Crystal & Symmetry & Case & Method & Remark & Result \\
\hline
bare MgO (100) substrate & - & Mo atom (bonded to 2 O and 2 Cl, and to O of the surface) of intact adsorbed MoO2Cl2, coverage 0.71 per nm² & r2SCAN on r2SCAN+rVV10 geometries & a bond of the surface opens; less sure, as electrons probably drifted into a level that the hole pulls down & final-state Bader charge of Mo, including the core-hole charge 2.17 e; Bader electrons gained by the adsorbate upon core-hole creation (overestimates the charge transfer) 0.58 \\
hydroxylated anatase TiO$_{2}$(001) at a terminal OH coverage of 4.7 nm⁻² & - & Mo atom (in F5Mo; bonded to 5 F, and to O of the surface) of reacted MoF6 (split into F5MoO (with O from the slab, on Ti) and F (on Ti)), coverage 0.78 per nm² & r2SCAN on r2SCAN+rVV10 geometries & the real surface's full reconstruction is left out; other products may be lower & ground-state q$_{Bader}$(Mo) 3.02 e \\
amorphous Al2O3 between Mo(110) electrodes with 6.2 more O per nm² & - & Mo atom (bonded to 2 O at 2.06 to 2.23 Å and 7 Mo at 2.60 to 3.25 Å; 2.9 Å from the defect's centre; in the electrode's outer plane) at a Mo vacancy (0.3 Å outside the electrode's outer plane) in a stack & r2SCAN meta-GGA & one small model of the interface; the stack has a lower, rebuilt form & q$_{Bader}$(Mo) in the ground state 0.49 e \\
clean Mo(110) surface & - & surface Mo atom (bonded to 10 Mo, and to Si of the adsorbate; level with the adsorbate-free surface's top heavy atom; one of 2 alike) beside reacted SiCl4 (split into ClSi (on Mo) and 3 × Cl (on Mo)), coverage 0.89 per nm² & r2SCAN on r2SCAN+rVV10 geometries & other products may be lower & ground-state q$_{Bader}$(Mo) 0.03 e; final-state Bader charge of Mo, including the core-hole charge -0.45 e \\
α-cristobalite SiO$_{2}$(101) surface with 4.9 single silanol groups per nm² & - & Mo atom (in C8H19MoN2O; bonded to 2 N and O, and to O of the surface) of the adsorbed product of the step O-Mo(NtBu)2(NMe2)* + H2O → O-Mo(NtBu)2(OH)* + HNMe2 (earlier: Mo(NtBu)2(NMe2)2 binds at O-H and loses NMe2 as HNMe2), coverage 0.61 per nm² & r2SCAN on r2SCAN+rVV10 geometries & the product may have lower forms & ground-state q$_{Bader}$(Mo) 2.37 e; final-state Bader charge of Mo, including the core-hole charge 2.07 e; Bader electrons gained by the adsorbate upon core-hole creation (overestimates the charge transfer) 0.25 \\
pristine (001) facet of C54-type TiSi$_{2}$ & - & Mo atom (in F4Mo; bonded to 4 F, and to 2 Si of the surface) of reacted MoF6 (split into F4Mo (on Si and Ti) and 2 × F (on Ti)), coverage 0.64 per nm² & r2SCAN on r2SCAN+rVV10 geometries & the thin slab distorts; the surface is metastable, as it has a lower form; other products may be lower & ground-state q$_{Bader}$(Mo) 1.54 e; final-state Bader charge of Mo, including the core-hole charge 1.12 e; Bader electrons gained by the adsorbate upon core-hole creation (overestimates the charge transfer) 1.32 \\
fully H-covered Si(110) (one terminal H per top Si) & - & Mo atom (in ClMoO2; bonded to 2 O and Cl, and to Si of the surface) of the adsorbed product of the step Si-H* + MoO2Cl2 → Si-MoO2Cl* + HCl, coverage 0.80 per nm² & r2SCAN on r2SCAN+rVV10 geometries & the product may have lower forms & ground-state q$_{Bader}$(Mo) 2.03 e \\
OH-terminated bixbyite Y$_{2}$O$_{3}$(111) with a bridging OH density of 3.1 nm⁻² & - & Mo atom (in ClMoO2; bonded to 2 O and Cl, and to O of the surface) of the adsorbed product of the step O-H* + MoO2Cl2 → O-MoO2Cl* + HCl, coverage 0.52 per nm² & r2SCAN on r2SCAN+rVV10 geometries & the product may have lower forms; less sure, as electrons probably drifted into a level that the hole pulls down & final-state Bader charge of Mo, including the core-hole charge 2.23 e; Bader electrons gained by the adsorbate upon core-hole creation (overestimates the charge transfer) 0.73 \\
an extra Mo atom in organosilicate glass (SiCOH) with one methyl group to each Si & - & charge +1, mean over cells & r2SCAN meta-GGA & the glass is a bond-switching model & Bader net charge q$_{B}$ of Mo at the initial site of the migration path 1.28 e; N↑ − N↓ in the initial state of migration 3.7 Bohr magnetons; NN distance of Mo (initial state, IS, of the migration path) 1.86 Å; initial-state strain energy of the glass matrix for migration 4.21 eV \\
MoSi2 & I4/mmm & C11b structure & r2SCAN meta-GGA & - & Bader charge of Mo (on the site beside 10 Si) 0.10 e; Bader charge of Si (on the site beside 5 Si and 5 Mo) -0.05 e \\
an extra Mo atom in amorphous Ni50Ta50 & - & relaxed from the largest voids, mean over sites & r2SCAN meta-GGA & a learned potential made the glass & Bader charge of Mo at its equilibrium site -0.26 e; Bader volume of Mo at rest 16.7 Å³; Mo magmom, relaxed site 0.0 Bohr magnetons; nearest-neighbor distance of Mo in the relaxed structure 2.46 Å \\
NiSi & Pnma & interstitial molybdenum diffusion, axes b < a < c & r2SCAN meta-GGA & - & Bader charge on Mo at the saddle point 0.46 e; magnetic moment of Mo at the transition state 0.0 Bohr magnetons; defect relaxation volume in the saddle-point configuration 23.3 Å³; minimum Mo-Ni distance at the transition state 2.39 Å; minimum Mo-Si distance at the transition state 2.39 Å \\
interstitially incorporated Mo in amorphous Zn$_{2}$SiO$_{4}$ & - & charge +4, mean over cells' lowest sites & r2SCAN meta-GGA & a learned potential made the glass & Bader charge on the Mo atom 2.35 e; total magnetic moment 2 Bohr magnetons \\
0.25 ML O(hcp)/Ru(0001)-(2×2) & - & Mo atom (in ClMoO2; bonded to 2 O and Cl, and to O of the surface) of the adsorbed product of the step MoO2Cl2 → MoO2Cl* + Cl*, coverage 0.99 per nm² & r2SCAN on r2SCAN+rVV10 geometries & the product may have lower forms & ground-state q$_{Bader}$(Mo) 2.29 e; final-state Bader charge of Mo, including the core-hole charge 1.86 e; Bader electrons gained by the adsorbate upon core-hole creation (overestimates the charge transfer) 1.16 \\
Mo substituting for Ta in amorphous Ta$_{4}$N$_{5}$ & - & mean over sites & r2SCAN meta-GGA & a learned potential made the glass & Bader charge on the Mo atom 1.25 e; Mo Bader volume 13.6 Å³; local moment on the Mo atom 0.0 Bohr magnetons; shortest interatomic distance from Mo 2.07 Å \\
bare Al(111) & - & Mo atom (in Cl3MoO; bonded to O and 3 Cl, and to 3 Al of the surface) of the adsorbed product of the step MoOCl4 → MoOCl3* + Cl*, coverage 0.91 per nm² & r2SCAN on r2SCAN+rVV10 geometries & the product may have lower forms & ground-state q$_{Bader}$(Mo) 0.89 e; final-state Bader charge of Mo, including the core-hole charge 0.63 e; Bader electrons gained by the adsorbate upon core-hole creation (overestimates the charge transfer) 1.05 \\